Task: estimate the DFT (PBEsol) result for NiIn<sub>4</sub> (space group Ccce).
Answer: density of states within about 0.2 eV of the Fermi energy 0.496 states/eV per atom

Task: estimate the PBE+D3(BJ) result for a free-standing 2D crystal of palladium thiophosphate (space group P-3m1) (2 layers).
Answer: average nearest-neighbour interatomic distance 2.117 Å, vertical distance between the top and bottom atoms 16.10 Å and average layer-to-layer distance 7.330 Å